Calculated properties

Task: estimate the DFT (r2SCAN) result for Zn₂Se₄O₉ (P-1, No. 2).
Answer: theoretical direct gap Eg^dir 2.28 eV